- WMoS4, sheet, +0.75% biaxial strain in its plane: PBEsol strain energy 1.561 meV atom⁻¹, avg. in-plane σ2D (tension > 0) 1.306 N/m
- ZrSi2N4 (Pm, no. 6), -1.2% uniaxial strain along [010]: PBE strain energy 1.768 meV atom⁻¹, uniaxial stress (tension positive) -3.850 GPa